DFT results

compound, space group, theory, result, observed
Y2Hf4O11, P-1, PBE, calculated least direct gap 4.10 eV, -
monoclinic Bi2Au3NaRb2, P2/m, r2SCAN+rVV10, shear modulus 10 GPa; Young's modulus 27 GPa, -
monoclinic HfLuRbO4, P2/c, HSE06, calculated least direct gap 5.36 eV; density 6.50 g/cm³, -
orthorhombic MnClF, Pmn21, r2SCAN+U, net moment 0.00 μB per atom, -
Rb2KAuSe2, R3m, PBEsol, calculated least direct gap 2.39 eV, -
YOs2IrB2, Cmmm, PBE, volume 13.5 Å³ per atom, -
Eu2O2S, P-3m1, r2SCAN+rVV10, density 7.04 g/cm³; energy above competing phases -62 meV/atom; cohesive energy 5.63 eV/atom; states at Fermi level 0.52 per eV per atom, density = 7.04 g/cm³ (hexagonal)
cubic BiTl2LiF6, Fm-3m, r2SCAN, net moment 0.00 μB per atom, -